{"compound": "corderoite (Hg3S2Cl2)", "method": "r²SCAN+rVV10", "CBM effective mass [m₀]": 0.37}
{"compound": "Ba4Ir3NbO12", "space_group": "R-3m", "method": "r2SCAN", "CBM effective mass [m₀]": 0.71}
{"compound": "K3ScCr2Se6", "space_group": "C2/m, monoclinic", "method": "r2SCAN", "CBM effective mass [m₀]": 1.90}
{"compound": "Li4Y3AsS8", "space_group": "R-3m", "method": "r2SCAN", "CBM effective mass [m₀]": 0.51}
{"compound": "C5H4N2O5Sr", "space_group": "P2_1/c, monoclinic", "method": "r²SCAN+rVV10", "CBM effective mass [m₀]": 4.60}
{"compound": "C4H6MnO5", "space_group": "Pna2_1, orthorhombic", "method": "r²SCAN+U+rVV10", "CBM effective mass [m₀]": 3.00}
{"compound": "PuHI2", "space_group": "R3m, rhombohedral", "method": "r²SCAN+rVV10", "CBM effective mass [m₀]": 9.80}
{"compound": "BaYIO6", "space_group": "P312, trigonal", "method": "r2SCAN", "CBM effective mass [m₀]": 0.64}
{"compound": "LaCeTaN4", "space_group": "Cmcm, orthorhombic", "method": "r2SCAN", "CBM effective mass [m₀]": 0.37}
{"compound": "FrAuPuSe3", "space_group": "Cmcm, orthorhombic", "method": "r²SCAN+rVV10", "CBM effective mass [m₀]": 9.00}
{"compound": "RbNaTeF6", "space_group": "P312, trigonal", "method": "r2SCAN", "CBM effective mass [m₀]": 1.60}
{"compound": "BaCaCuF7", "space_group": "P2_1/c, monoclinic", "method": "r2SCAN", "CBM effective mass [m₀]": 32.00}